Crystal & Symmetry & System & Functional & Remark & Result \\
\hline
gamma-indium sulfide & - & - & r²SCAN+rVV10 & - & energy per unit area required to peel a layer from the bulk 17.2 meV/Å^2 \\
tetragonal BeCdGe$_{2}$As$_{4}$ & I-4 & (100) slab & r2SCAN meta-GGA & on (100), next to As and Be & kinetic barrier to dissociative adsorption of H$_{2}$ gas with the r2SCAN meta-GGA 0.882 eV; final-state energy for H$_{2}$ dissociation onto adjacent sites (r2SCAN) 0.52 eV; E$_{TS}$ for H$_{2}$ dissociation in r2SCAN 0.88 eV \\
tetragonal intermetallic Zr$_{2}$Cu$_{2}$In & P4$_{2}$/mnm & (211) slab & r2SCAN meta-GGA & - & surface energy σ 1.86 J/m2 \\
trigonal ordered Cd$_{0.125}$Zn$_{0.875}$O & P3m1 & - & r2SCAN meta-GGA & - & D$_{calc}$ 5.89 g/cm3; decomposition energy ΔE$_{d}$ (compound minus competing phases) 23 meV atom⁻¹; cohesive energy 3.70 eV per atom \\